[r²SCAN+rVV10] zinc blende ZnS with Mg on 8.33% of the cation sites, stress-free, one quasi-random Zn44Mg4S48 cell (remark: not checked against measurements): relative energy with respect to the wurtzite phase = -4.3 meV per formula unit
[DFT (LDA)] rock salt GaN with Fe on 8.33% of the cation sites, stress-free, one quasi-random Ga44Fe4N48 cell (remark: the same calculation in r2SCAN+rVV10 missed its lab check; a structure wasn't relaxed in its final electronic state; an electronic state is unsure): relative energy with respect to the wurtzite phase = 751.5 meV per formula unit
[DFT-r2SCAN] zinc blende AlN co-doped with 6.25% Mg and 2.08% W on the cation sites, no applied stress, one SQS realization with cell contents Al₄₄Mg₃WN₄₈ (remark: not checked against measurements): relative energy with respect to the wurtzite phase = 40.5 meV per formula unit
[DFT (LDA)] planar-constrained hexagonal h-ZnO doped with La on 12.5% of cation sites and charge-balanced by 6.25% cation vacancies, no applied stress, one SQS realization with cell contents Zn₃₉La₆O₄₈ (remark: not checked against measurements): relative energy with respect to the wurtzite phase = 143.0 meV per formula unit
[DFT-r2SCAN] rock salt GaN with Be on 4.17% of the cation sites and Ti on 4.17% of the cation sites, stress-free, one quasi-random Ga44Be2Ti2N48 cell (remark: the same calculation in r2SCAN+rVV10 missed its lab check): relative energy with respect to the wurtzite phase = 875.2 meV per formula unit
[DFT-PBEsol] layered hexagonal (held flat) ZnO with Al on 8.33% of the cation sites and compensating vacancies on 4.17% of the cation sites, stress-free, one quasi-random Zn42Al4O48 cell (remark: not checked against measurements): relative energy with respect to the wurtzite phase = 91.5 meV per formula unit
[DFT (LDA)] rs-GaN with 12.5 cation% Be and 12.5 cation% Sn, no applied stress, one SQS realization with cell contents Ga₃₆Be₆Sn₆N₄₈ (remark: the same calculation in r2SCAN+rVV10 missed its lab check): relative energy with respect to the wurtzite phase = 743.0 meV per formula unit
[DFT-PBEsol] layered hexagonal BeO doped with 41.7 cat% Zn, held flat, no applied stress, one SQS realization with cell contents Be₂₈Zn₂₀O₄₈ (remark: not checked against measurements): relative energy with respect to the wurtzite phase = 248.4 meV per formula unit
[r²SCAN+rVV10] zinc blende AlN co-doped with 4.17% Sr and 4.17% Si on the cation sites, no applied stress, one SQS realization with cell contents Al₄₄Sr₂Si₂N₄₈ (remark: not checked against measurements): relative energy with respect to the wurtzite phase = 66.6 meV per formula unit
[DFT-r2SCAN] zinc blende GaN co-doped with 4.17% Be and 4.17% Sn on the cation sites, no applied stress, one SQS realization with cell contents Ga₄₄Be₂Sn₂N₄₈ (remark: not checked against measurements): relative energy with respect to the wurtzite phase = 21.2 meV per formula unit
[HSE06 on r²SCAN+rVV10 geometries] Ga-doped rocksalt Zn₀.₆₇Mg₀.₃₃O with Ga on 8.33% of cation sites and charge-compensating cation vacancies on 4.17%, no applied stress, one SQS realization with cell contents Zn₂₆Mg₁₆Ga₄O₄₈ (remark: the same calculation in r2SCAN+rVV10 missed its lab check): relative energy with respect to the wurtzite phase = 62.5 meV per formula unit
[HSE06 on r²SCAN+rVV10 geometries] zinc blende ZnO co-doped with 8.33% Na and 8.33% Sc on the cation sites, no applied stress, one SQS realization with cell contents Zn₄₀Na₄Sc₄O₄₈ (remark: not checked against measurements): relative energy with respect to the wurtzite phase = 22.2 meV per formula unit